SnGeSeS3 [#1] by PBE+D3(BJ) (remark: doubtful: it includes the strain energy of another functional's geometry) -> energy of mixing from SnGeS4 and SnGeSe4 in the I-4 structure 2.610 meV/atom